Within ωB97M-V//r2SCAN+rVV10, (cyclopentadienyl)tris(dimethylamido)hafnium adsorbed on a full inhibitor layer of trimethoxy(phenyl)silane (bound by SiPh(OMe)3 + H* → SiC8H11O2* + CH4O; 2.1 per nm²), less one molecule per cell, on a-SiO$_{2}$ (4.1 OH/nm²) (surface cell area 1.45 nm²) (remark: not checked against measurements; one patch of a glass that a learned potential made; the reference layer relaxed to a lower form; the slab has a lower form) is found to have an energy of molecular adsorption, with negative values meaning bound of -1.20 eV.